DFT results

formula & space group & theory & remark & result \\
\hline
monoclinic Pt2W2S6TeSe & Cm, monoclinic & DFT (LDA) & doubtful: it includes the strain energy of another functional's geometry & formation energy from the elements -0.46 eV per atom \\
tetragonal HfBaP2 & P4/nmm, tetragonal & DFT (LDA) & - & average DOS within approximately ±0.2 eV of the Fermi level 0.072 states/eV per atom \\